Calculated properties

Compound	System	Theory	Remark	log10 of the fractional coverage of physisorbed or chemisorbed intact molecules in equilibrium with the gas at 250 °C, not counting reactions
amorphous SiO<sub>2</sub> film surface with an areal OH density of 4.1/nm²	bis(ethylcyclopentadienyl)ruthenium adsorbed on a full inhibitor layer of (3-aminopropyl)triethoxysilane (bound by APTES + H* → SiC7H18NO2* + C2H6O; 1.4 per nm²), less one molecule per cell,, surface cell area 1.45 nm², p = 10 Pa	transition-state theory on ωB97M-V//r²SCAN+rVV10	not checked against measurements; one patch of a glass that a learned potential made; the slab has a lower form; with estimated vibrations	-2.7